Simulation summary

We ran HSE06 hybrid DFT on AlB2-type ZrB2(10-11) surface (8.6 Å thick) and found that its theoretical E_gap is 0.00 eV.
When RbKAu2S2 (rubidium potassium gold sulfide) in Amm2 is calculated with vdW-DF3-opt1, the theoretical largest eigenvalue gap in the neighborhood of the Fermi level is 1.923 eV and the theoretical energy gap between occupied and unoccupied states is 1.923 eV.